r2SCAN gives CaLaCoO4 (I4mm) a r2SCAN gap without the coupling of 0.41 eV.

r2SCAN predicts that Ca3MoO6 (P21/c) has a r2SCAN gap without the coupling of 2.78 eV.